r²SCAN predicts that CuRhS2 (R-3m) has an electron mass (in the ab plane) of 0.38 m_e and an electron mass (along c) of 0.31 m_e.
r²SCAN+rVV10 predicts that C18H16N2O2S2 (P-1) has an electron mass (at 6° from [1−10]) of 3.0 m_e, an electron mass (at 6° from [110]) of 9.1 m_e and an electron mass (at 2° from the normal to the ab plane) of 42 m_e.
r²SCAN+rVV10 gives KBa2Br5 (potassium barium bromide) (Immm) an electron mass (along a) of 0.35 m_e, an electron mass (along b) of 0.40 m_e and an electron mass (along c) of 0.52 m_e.
r²SCAN+rVV10 predicts that NaB2F8 (C2/m) has an electron mass (at 6° from c) of 26 m_e.
r²SCAN predicts that Na3P (sodium phosphide) (P63cm) has an electron mass (in the ab plane) of 0.16 m_e and an electron mass (along c) of 0.14 m_e.
r²SCAN gives Li3GaF6 (C2/c) an electron mass (at 9° from [101]) of 0.77 m_e and an electron mass (across that direction) of 0.73 m_e.
r²SCAN+rVV10 gives InTlP2S7 (C2) an electron mass (at 23° from [10−1]) of 0.83 m_e, an electron mass (along b) of 1.5 m_e and an electron mass (at 4° from [101]) of 1.7 m_e.
r²SCAN+rVV10 predicts that Ba2PaAs3 (barium protactinium arsenide) (C2/m) has an electron mass (at 6° from [101]) of 0.53 m_e, an electron mass (along b) of 0.63 m_e and an electron mass (at 5° from [10−1]) of 1.4 m_e.
r²SCAN+rVV10 gives Cs2Sc2HfSe6 (cesium scandium hafnium selenide) (C2/m) an electron mass (along b) of 0.45 m_e, an electron mass (at 7° from a) of 0.69 m_e and an electron mass (at 7° from the normal to the ab plane) of 1.6 m_e.
r²SCAN+rVV10 predicts that C5H3CuN5O2 (C2/c) has an electron mass (along a) of 15 m_e.
r²SCAN gives NaKGeO3 (Pna21) an electron mass (along c) of 0.43 m_e, an electron mass (along a) of 0.45 m_e and an electron mass (along b) of 0.47 m_e.
r²SCAN+rVV10 predicts that HgHfS2 (R3m) has an electron mass (in the ab plane) of 0.31 m_e and an electron mass (along c) of 0.94 m_e.